We ran r2SCAN+rVV10 on a Pca2_1 Hf0.5Zr0.5O2(111) ferroelectric capacitor with Ir(111) electrodes under short-circuit boundary conditions (6 cation planes thick, ordered alloy, fcc Ir strained to fit the film, abrupt single-domain model, polarization counted from cubic fluorite, with 1/2 H added for each outermost cation at its top interface, polarized away from the top interface) (remark: not checked against measurements) and found that its normalized out-of-plane polarization P/P_bulk in the middle of the film is 103 %.
We ran r2SCAN+rVV10 on a shorted capacitor of wurtzite AlN (0001) between Pt(111) electrodes (8 cation planes thick, fcc Pt strained to fit the film, abrupt single-domain model, with 1/3 N removed and 1/3 O added for each outermost cation at its top interface, polarized toward the top interface) (remark: not checked against measurements; an electrode reconstructed) and found that its normalized out-of-plane polarization P/P_bulk in the middle of the film is 98 %.
When a shorted capacitor of wurtzite ZnO (0001) between O-ended IrO2(101) electrodes (8 cation planes thick, rutile IrO2 strained to fit the film, abrupt single-domain model) is calculated with r2SCAN+rVV10 (remark: not checked against measurements; a band edge is near the Fermi level in r2SCAN+rVV10, so carriers may spill into the film), the normalized out-of-plane polarization P/P_bulk in the middle of the film is 97 %.
We ran r2SCAN+rVV10 on a wurtzite-phase AlN (0001) layer between two grounded Ru (0001) contacts (8 cation planes thick, hcp Ru strained to fit the film, abrupt single-domain model, with 1 N added for each outermost cation at its top interface, polarized toward the top interface) (remark: not checked against measurements) and found that its normalized out-of-plane polarization P/P_bulk in the middle of the film is 100 %.
When a shorted capacitor of polar (Pca21) Hf0.5Zr0.5O2 (001) on Ti-ended TiN(111) and under Mo(110) (8 cation planes thick, ordered alloy, rock-salt TiN and bcc Mo strained to fit the film, abrupt single-domain model, polarization counted from cubic fluorite, polarized toward the top interface) is calculated with r2SCAN+rVV10 (remark: not checked against measurements), the normalized out-of-plane polarization P/P_bulk in the middle of the film is 110 %.
When a shorted capacitor of polar (Pca21) HfO2 (111) between Ru(0001) electrodes (6 cation planes thick, hcp Ru strained to fit the film, abrupt single-domain model, polarization counted from cubic fluorite, with 1/2 O removed and 1/2 F added for each outermost cation at its top interface, polarized toward the top interface) is calculated with r2SCAN+rVV10 (remark: not checked against measurements), the normalized out-of-plane polarization P/P_bulk in the middle of the film is 105 %.
We ran r2SCAN+rVV10 on the Mo(110)/w-Al0.67Sc0.33N(0001)/Mo(110) capacitor in short circuit (8 cation planes thick, ordered alloy with zigzag chains of the rarer cation, bcc Mo strained to fit the film, abrupt single-domain model, with Sc in place of all the outermost cations at its top interface, polarized toward the top interface) (remark: not checked against measurements) and found that its normalized out-of-plane polarization P/P_bulk in the middle of the film is 106 %.
We ran r2SCAN+rVV10 on a shorted capacitor of polar (Pca21) Hf0.5Zr0.5O2 (001) on Ti-ended TiN(111) and under Au(111) (8 cation planes thick, ordered alloy, rock-salt TiN and fcc Au strained to fit the film, abrupt single-domain model, polarization counted from cubic fluorite, polarized toward the top interface) (remark: not checked against measurements; an electrode reconstructed) and found that its normalized out-of-plane polarization P/P_bulk in the middle of the film is 136 %.
We ran r2SCAN+rVV10 on a ferroelectric Pca2_1 HfO2(001) film sandwiched between Mo(110) electrodes under short-circuit conditions (8 cation planes thick, bcc Mo strained to fit the film, abrupt single-domain model, polarization counted from cubic fluorite, with 1/2 O added and 1/2 H added for each outermost cation at its top interface, polarized toward the top interface) (remark: not checked against measurements) and found that its normalized out-of-plane polarization P/P_bulk in the middle of the film is 97 %.
When a ferroelectric Pca2_1 HfO2(001) film sandwiched between Ti-terminated TiN(111) electrodes under short-circuit conditions (8 cation planes thick, rock-salt TiN strained to fit the film, abrupt single-domain model, polarization counted from cubic fluorite, with 1/2 O added for each outermost cation at its top interface, polarized away from the top interface) is calculated with r2SCAN+rVV10 (remark: not checked against measurements), the normalized out-of-plane polarization P/P_bulk in the middle of the film is 104 %.
We ran r2SCAN+rVV10 on a SrRuO3/t-PbTiO3 (P4mm)/SrRuO3 (001) junction with RuO2-terminated electrodes at zero bias (short circuit) (N = 17 cation planes, PbO-ended film, epitaxially strained cubic perovskite SrRuO3 electrodes, abrupt interfaces, one polar domain, 100% Ca on the outermost cation sites at the top interface, P up (toward the top interface)) (remark: not checked against measurements; a band edge is near the Fermi level in r2SCAN+rVV10, so carriers may spill into the film) and found that its normalized out-of-plane polarization P/P_bulk in the middle of the film is 69 %.